Simulation summary

compound	space group	case	functional	bulk elastic modulus [GPa]	lab value
SnPdTi	F-43m	with the lattice vectors of HfPdSn	optB88-vdW	81	-
ordered Al0.2Ga0.8As	I-4	-	GGA-PBEsol	70	-
TiZr2TaSi8	Amm2	-	PET-OMAD-S (machine-learned potential)	138	-
face-centered cubic Mg	-	-	GGA-PBEsol	37	Mg (hcp, P63/mmc): bulk modulus 35 GPa (298 K)
TiGeO4	Cmmm	at 5 gigapascals	GGA-PBEsol	252	-
AlGaO3	R32	-	MACE-MPA-0 (machine-learned potential)	223	-
NiAl3	Pm-3m	-	MACE-MPA-0 (machine-learned potential)	117	-
GeSb2O6	P-31m	-	GGA-PBEsol	112	-
Al4PbCaS8	P422	-	PET-MAD-S 1.6 (machine-learned potential)	42	-
face-centered cubic Ag	-	-	revPBE	79	bulk modulus 100.7 GPa (fcc)
Al8As7Bi	Pmm2	-	GGA-PBEsol	68	-
LiZnAlF6	P312	-	PET-MAD-S 1.6 (machine-learned potential)	98	-